Simulation summary

clean W(110) surface, surface W atom (bonded to H and 10 W, and to 2 C of the adsorbate; 0.1 Å above the adsorbate-free surface's top heavy atom) beside reacted GaEt3 (split into C4H10Ga (on W) and C2H5 (on W)), coverage 0.88 per nm² by RPBE ΔSCF on r²SCAN+rVV10 geometries (remark: its lab check passed, but had no case like this; other products may be lower) → W 4f7/2 BE (vs. EF, one-point calibration to experiment) 31.40 eV, XPS chemical shift of W 4f7/2 from the substrate component 0.01 eV